SevenNet-l3i5 (machine-learned potential) gives MoNbS8TaV (#47) an energy of formation of -0.70 eV/atom.